First-principles data

AlCo3 (Pm-3m) by DFT-LDA (remark: doubtful: it includes the strain energy of another functional's geometry) => mixing enthalpy (reference states: Al and Co, both in space group Fm-3m) -219.0 meV atom⁻¹
beta-AlCo by GGA-PBE (remark: doubtful: the cell and its end members may not have kept one structure) => mixing enthalpy (reference states: Al and Co, both in space group Fm-3m) -593.3 meV atom⁻¹